Simulation summary

| Compound | Symmetry | Case | Functional | Remark | Result |
|---|---|---|---|---|---|
| diamond cubic Si | Fd-3m | Zn on Si's site next to interstitial C, charge -1, spin 1/2, about C2v symmetry | HSE06 hybrid DFT | a lower, rearranged state exists | combined contribution of all carbon atoms to the net spin magnetisation 0.59 electrons; combined contribution of all silicon atoms to the net spin magnetisation 0.40 electrons; combined contribution of all zinc atoms to the net spin magnetisation 0.01 electrons |
| H-transfer step from adsorbed Ir(CH₂CHCHCH₂) to the Ir(211) surface, Ir(CH₂CHCHCH₂)* → Ir(CH₂CHCCH₂)* + H* | - | - | harmonic transition-state theory on optB88-vdW//rev-vdW-DF2 | the same calculation in rev-vdW-DF2 missed its lab check on barriers | log10 of the forward rate constant in s⁻¹ at 200 °C 4.7; log10 of the forward rate constant in s⁻¹ at 300 °C 6.0; log10 of the forward rate constant in s⁻¹ at 400 °C 7.0; log10(k_rev/s⁻¹) at 300 °C, per site at unit coverages 7.2 |
| amorphous In-Ga oxide (In:Ga = 3:1) | - | In atom (with a share of the trapped electrons; neighbours O at 2.10, 2.14 and 2.19 Å; nearest metal Ga at 2.64 Å; 2.02 Å from the defect) at an O vacancy (charge 0; the missing O was bonded to 1 In and 2 Ga; nearest metals Ga at 2.0 Å, In at 2.0 Å, Ga at 2.7 Å, Ga at 3.2 Å and In at 3.5 Å) | HSE06 ΔSCF on r²SCAN geometries | not checked against measurements; a learned potential made the glass | EB(In 3d) − ⟨EB(In 3d, defect-free film)⟩ -0.59 eV |
| underdense amorphous InGaZnO₄ of density 5.53 g/cm³ | - | O atom (bonded to 1 In, 1 Ga and 1 Zn; 3.05 Å from the defect) at interstitial H (charge -1; as H on metal; nearest metals In at 1.9 Å, In at 2.3 Å, Ga at 3.2 Å, In at 3.2 Å and In at 3.3 Å) | r2SCAN meta-GGA | not checked against measurements; a learned potential made the glass; usually not the lowest form at this charge; without the cell's charged background, about 0.2 eV higher per unit of positive charge; with the core hole its sign may differ | initial-state O 1s core-level binding energy shift relative to the O average in the defect-free film -0.04 eV; initial-state O 1s core-level shift (CLS) from the same atom's binding energy in the pristine structure -0.01 eV |
| reactant complex of the gas-phase ligand exchange Ni(EtCp)2 + AlH3 → NiH(EtCp) + AlH2(EtCp) | - | triplet | ωB97X-D3(BJ) | - | molar entropy at 298 K and 1 bar referenced to the isolated reactants -153.8 J/(mol K); Σq_Hirshfeld (atoms of reactant 1) 0.28 e; fragment spin population of reactant 1 1.97 |
| amorphous In-Ga-Zn-O (In:Ga:Zn = 1:1:4) | - | O atom (bonded to 3 In and 1 Zn; 2.84 Å from the defect) at an O vacancy (charge +2; the missing O was bonded to 1 In, 1 Ga and 2 Zn; nearest metals Zn at 1.7 Å, Zn at 2.1 Å, Ga at 2.3 Å, In at 2.7 Å and Zn at 3.1 Å) | r2SCAN meta-GGA | such values missed their lab check; a learned potential made the glass | C_Q (e²qQ/h) of ¹⁷O 2.20 MHz; electric-field-gradient (EFG) asymmetry η 0.64 |
| low-cristobalite SiO₂ (101) facet terminated by single silanols at 4.9/nm² | - | Hf atom (in Cl3HfOZn; bonded to O and 3 Cl) of the adsorbed product of the step Zn-O-H* + HfCl4 → Zn-O-HfCl3* + HCl (earlier: ZnMe2 binds at O-H and loses Me as CH4, then H2O replaces the grafted group's Me with OH, releasing CH4), coverage 0.61 per nm² | PBEsol ΔSCF on r²SCAN+rVV10 geometries | not checked against measurements; the product may have lower forms; less sure for a transition metal in a compound | hafnium 4f7/2 core-electron binding energy shift (ΔCEBE) from Hf bonded to 4 Cl in gaseous HfCl₄ -1.45 eV |
| amorphous In-Ga-Zn oxide (In:Ga:Zn = 1:1:2) | - | O atom (bonded to 1 Ga and 3 Zn at 1.90 to 2.03 Å), defect-free, quenched sample 3 | r2SCAN meta-GGA | such values missed their lab check; a learned potential made the glass | C_Q (e²qQ/h) of ¹⁷O -1.15 MHz; electric-field-gradient (EFG) asymmetry η 0.64 |
| wurtzite AlN | P6₃mc | complex of H in an interstitial position and a vacancy on the N sublattice (Hᵢ–V(N)), charge +1, spin 1/2, about C1 symmetry, nucleus: N with 4 Al at 1.85 to 1.90 Å, 1.85 Å from the atom with the most spin, mean of 2 alike | PBEsol on HSE06 geometries | this charge is never the stable one | ¹⁴N isotropic hyperfine coupling constant 13.6 MHz; dipolar hyperfine coupling T of ¹⁴N (A∥ = A_iso + 2T) 1.82 MHz; integrated spin magnetization in the atom's Voronoi volume 0.041 electrons |
| fluorite-type PtAl₂ | Fm3̄m | r2SCAN structure | r²SCAN + Boltzmann transport with a constant mean free path | this method missed its lab check | normal Hall coefficient at 295 K (low field, negative for n-type conduction) 0.518 ×10⁻¹⁰ m³/C |
| amorphous Al₂O₃ with 7.2 OH groups/nm² | - | C atom (bonded to 2 H, N and C; one of 2 alike) of intact adsorbed HNEt2, coverage 0.90 per nm² | HSE06 ΔSCF on r²SCAN+rVV10 geometries | one small patch, and a learned potential made the glass; the surface is metastable, as it has a lower form | C 1s XPS binding energy referred to the vacuum level of the surface before adsorption and calibrated to a single measured peak 291.59 eV |
| O-vacancy defect in an a-Ga-Zn-O film composition of Ga:Zn = 2:1 (atomic) | - | 168-atom sample no. 1, Fermi level at the conduction band minimum, against ½O2 | r2SCAN meta-GGA | a learned potential made the glass; not checked against measurements | formation energy of the most stable site plus percolation barrier for migration, charge +2 4.76 eV |
| SiH₃I on Ni/Si-terminated NiSi(111) | - | - | rev-vdW-DF2 | this method missed its lab check on binding energies | harmonic-oscillator adsorption free energy at 10 Pa, 200 °C 0.62 eV; harmonic-oscillator adsorption free energy at 10 Pa, 300 °C 0.84 eV; harmonic-oscillator adsorption free energy at 10 Pa, 400 °C 1.06 eV |
| gas-phase dissociation C5F10O → i-C3F7 + CF3CO | - | parent molecule: perfluoro(3-methyl-2-butanone) | B2GP-PLYP-D3(BJ)//ωB97X-D3(BJ) | not checked against measurements | bond dissociation energy (BDE) at 0 K 3.18 eV |
| gaseous RuO2 | - | - | PBE0-D3(BJ) | - | Ru-O bond length (central atom to ligand) 1.661 Å; IAO net atomic charge on the central ruthenium atom 1.21 e; net atomic charge of the central ruthenium atom by Bader partitioning 1.55 e |
| β-Si₃N₄(0001) with 6.0 surface NH₂ and 6.0 surface NH species per square nanometre | - | reaction N-SiH2Cl* + NH3 → N-SiH2(NH2)* + HCl (co-reactant's ligand exchange; following N-H* + SiH2Cl2 → N-SiH2Cl* + HCl; the grafted Si is bonded to one NH of the surface), 1.50 nm² cell | transition-state theory on HSE06-D3(BJ)//r²SCAN+rVV10 | r2SCAN+rVV10 missed its lab check on barriers; the products lie above the transition state | log₁₀ of the first-order rate constant for reaction from the adsorbed state, in s⁻¹, at 300 °C 7.0; log₁₀ of the first-order rate constant for reaction from the adsorbed state, in s⁻¹, at 400 °C 7.7 |
| the gas-phase dissociative electron attachment e⁻ + InMe3(CO) → InMe2(CO)⁻ + CH3 | - | - | r²SCAN-D4//ωB97X-D3(BJ) | not checked against measurements | thermodynamic threshold energy at 0 K 1.17 eV |
| amorphous InZnO_x (In/Zn = 1/5) | - | O atom (of a hydroxyl; neighbours Zn at 2.01 Å (which has 4 O), Zn at 2.08 Å (5 O), In at 2.25 Å (5 O); H at 0.991 Å; 0.99 Å from the defect) at interstitial H (charge +1; as a hydroxyl; nearest metals Zn at 2.4 Å, In at 2.8 Å, Zn at 2.8 Å, Zn at 2.8 Å and In at 2.9 Å) | r²SCAN ΔSCF | a learned potential made the glass; includes a lasting rearrangement of the glass; without the cell's charged background, about 0.2 eV higher per unit of positive charge | EB(O 1s) − ⟨EB(O 1s, defect-free film)⟩ 1.40 eV |
| CH₃CCHC_ads on ruthenium (101̄1) | - | - | rev-vdW-DF2 | this method missed its lab check | E_form using CH₄ gas and H₂ gas as references 2.57 eV |
| beta-Ga2O3 | C2/m | Nb on Ga's site, octahedral Ga site, charge +2, no free-carrier scattering, 1e20 defects/cm³, averaged over directions | PBEsol (partly with r²SCAN force constants) + T-matrix and Boltzmann transport | the same calculation in r2SCAN missed its lab check on dopants that give free carriers; the defect's scattering is probably a little low | phonon thermal conductivity at 300 K with defect-induced force-constant changes but no mass difference 14.0 W/(m K) |
| reaction MoO₂(NH₂)₂(g) + e⁻ → MoO(NH₂)₂⁺(g) + O⁻(g) + e⁻ | - | - | CCSD(T)//ωB97X-D3(BJ) | not checked against measurements; some of this molecule's thresholds have a large triples correction | thermodynamic threshold energy at 0 K 12.35 eV |
| Cr on Mo's site in free-standing monolayer 2H-MoTe2 | - | - | rev-vdW-DF2 | its spin or shape changed in this method; such values missed their lab check | transition level ε(0/-) measured from the VBM 1.08 eV; transition level ε(0/-) measured down from the CBM 0.03 eV; Fermi-level position of the 0/-1 charge-state transition, with the vacuum level as zero -4.00 eV; transition level ε(-/2-) measured from the VBM 1.79 eV; transition level ε(-/2-) measured down from the CBM -0.69 eV; Fermi-level position of the -1/-2 charge-state transition, with the vacuum level as zero -3.29 eV |
| free-standing (011) slab of polar orthorhombic (Pca21) ZrO₂ with 8 cation layers | - | polar axis c, with 1 × (3 O replaced by 2 N) on each face per 38 Å² cell | PBEsol on r²SCAN+rVV10 geometries | not checked against measurements; includes the effect of the field from its faces' net charge; it may have no barrier to the lower form; only metastable | surface excess energy per unit area, averaged over the top and bottom surfaces and referenced to the crystal and free NH₃ and H₂O at 0 K 3.195 J/m2; excess energy over the bulk monoclinic (P21/c) polymorph and free NH₃ and H₂O molecules at 0 K 995.5 meV per cation |
| La₃GaBr₃ | Pm3̄m | r2SCAN structure | LAK + Boltzmann transport with a constant mean free path | the same calculation in r2SCAN missed its lab check; without dispersion, so weakly bound layers or chains may lie too far apart | Hall carrier density at 295 K from the absolute value of the average Hall coefficient 0.556 ×10²² cm⁻³; Hall mobility at 295 K normalized to a 1 nm mean free path 2.38 cm2/V·s |